Within DFT-r2SCAN, LaAuO2 in Immm (at 600 K) is found to have a lattice contribution to the thermal conductivity of 4.5 W/(m K), an isotope-pure lattice thermal conductivity (LTC) of 4.5 W/(m K), a lattice thermal conductivity κL for 100 nm grains of 3.1 W/(m K), a phononic thermal diffusivity of 2.1 mm²/s, a volumetric heat capacity at constant volume of 2.12 MJ/(m³ K) and a heat-capacity-weighted anharmonic linewidth-to-frequency ratio in percent of 4.1.
Within DFT-r2SCAN, MgTeO4 in P21/c (600 K) is found to have a lattice thermal conductivity (κl) along [100] of 6.3 W/(m K), a LTC along the b-axis of 8.1 W/(m K) and a κL along c of 11 W/(m K).
CsGdZnSe3 in Cmcm (at 300 K) was studied in r2SCAN+rVV10, where its lattice thermal conductivity (κl) along [100] equals 2.5 W/(m K), its LTC along the b-axis equals 0.67 W/(m K) and its κL along c equals 1.3 W/(m K).
Zn3CrN4 in Pmn21 (300 K) was studied in DFT-r2SCAN, where its lattice contribution to the thermal conductivity equals 29 W/(m K), its isotope-pure lattice thermal conductivity (LTC) equals 30 W/(m K), its lattice thermal conductivity κL for 100 nm grains equals 9.0 W/(m K), its phononic thermal diffusivity equals 11 mm²/s, its volumetric heat capacity at constant volume equals 2.71 MJ/(m³ K) and its heat-capacity-weighted anharmonic linewidth-to-frequency ratio in percent equals 1.6.
Ac2SiI2 in R-3m (300 K) was studied in r2SCAN+rVV10, where its lattice thermal conductivity (κl) along [100] equals 3.8 W/(m K), its LTC along the b-axis equals 3.8 W/(m K) and its κL along c equals 0.69 W/(m K).
SrAl2Sb2O7 in R32 (at 300 K) was studied in DFT-r2SCAN, where its lattice thermal conductivity (κl) along [100] equals 4.4 W/(m K), its LTC along the b-axis equals 4.4 W/(m K) and its κL along c equals 3.0 W/(m K).
Within r2SCAN+rVV10, CaAl2Se4 in Cccm (300 K) is found to have a lattice thermal conductivity (κl) along [100] of 3.9 W/(m K), a LTC along the b-axis of 1.5 W/(m K) and a κL along c of 1.6 W/(m K).
ZnAl2SiO6 in C2/c (at 600 K) was studied in DFT-r2SCAN, where its lattice thermal conductivity (κl) along [100] equals 4.3 W/(m K), its LTC along the b-axis equals 1.9 W/(m K) and its κL along c equals 2.8 W/(m K).